* KAuSe2 in No. 127, under biaxial strain of -1% in the (100) plane: HISS lowest optical phonon frequency at Γ (imaginary shown as negative) 16.85 cm⁻¹
* MgScTi2N in No. 123: HSE06 hybrid DFT lowest optical phonon frequency at Γ (imaginary shown as negative) 234.9 cm⁻¹
* stannite-type Cu2ZnSnSe4: PET-OMAD-S (machine-learned potential) lowest optical phonon frequency at Γ (imaginary shown as negative) 59.41 cm⁻¹
* IrGaGe in No. 216: HISS lowest optical phonon frequency at Γ (imaginary shown as negative) 170.1 cm⁻¹
* Zn2Ge in No. 225: DFT (PBEsol) lowest optical phonon frequency at Γ (imaginary shown as negative) 128.9 cm⁻¹
* KAgO in P4/nmm: DFT-LDA lowest optical phonon frequency at Γ (imaginary shown as negative) -124.6 cm⁻¹
* Sr2TeBr2 in No. 166, +2.25% uniaxial deformation along [0001]: DFT-LDA lowest optical phonon frequency at Γ (imaginary shown as negative) 54.78 cm⁻¹
* Ag2TlBSe4 in No. 82: r2SCAN meta-GGA lowest optical phonon frequency at Γ (imaginary shown as negative) 15.92 cm⁻¹
* PbGaAlS4 in No. 125: DFT (PBEsol) lowest optical phonon frequency at Γ (imaginary shown as negative) 27.75 cm⁻¹, mean high-frequency relative permittivity 7.433, long-wavelength index of refraction (isotropic average) 2.726, optical birefringence (extraordinary minus ordinary) -0.109
* Ta4Nb3 in No. 191: HSE06 hybrid DFT lowest optical phonon frequency at Γ (imaginary shown as negative) 79.43 cm⁻¹
* PbZn4Te2Se3 in No. 8: r2SCAN meta-GGA lowest optical phonon frequency at Γ (imaginary shown as negative) 33.55 cm⁻¹, mean high-frequency relative permittivity 7.700, long-wavelength index of refraction (isotropic average) 2.775
* TiFe2Co2Au in Imm2, +2% biaxial strain in the (001) plane: EAM (force field) lowest optical phonon frequency at Γ (imaginary shown as negative) 78.74 cm⁻¹
* Zn5NiO6 in No. 12: r2SCAN meta-GGA lowest optical phonon frequency at Γ (imaginary shown as negative) 138.8 cm⁻¹
* Ba2Nb2O7 in No. 12, at 12 GPa: HSE06 hybrid DFT lowest optical phonon frequency at Γ (imaginary shown as negative) -56.73 cm⁻¹
* SrBi2HfO6 in No. 146, at 4 GPa: DFT (PBEsol) lowest optical phonon frequency at Γ (imaginary shown as negative) 88.60 cm⁻¹, mean high-frequency relative permittivity 5.765, long-wavelength index of refraction (isotropic average) 2.401, optical birefringence (extraordinary minus ordinary) -0.092
* Al4BAs3Sb2 in No. 160: PET-OMat-S (machine-learned potential) lowest optical phonon frequency at Γ (imaginary shown as negative) 37.59 cm⁻¹